At the AM05 level, Cd3HgGe2Te8 in C2 (remark: doubtful: it includes the strain energy of another functional's geometry) shows a formation energy referenced to the I-42m phases of Hg2GeTe4 and Cd2GeTe4 of 0.042 meV per atom.
At the PET-MAD-S 1.6 (machine-learned potential) level, CdHgGeTe4 in No. 5 shows a formation energy referenced to the I-42m phases of Hg2GeTe4 and Cd2GeTe4 of 0.473 meV per atom.
At the LC-ωPBE level, CdHg3Ge2Te8 in No. 5 (remark: doubtful: it includes the strain energy of another functional's geometry) shows a formation energy referenced to the I-42m phases of Hg2GeTe4 and Cd2GeTe4 of 0.454 meV per atom.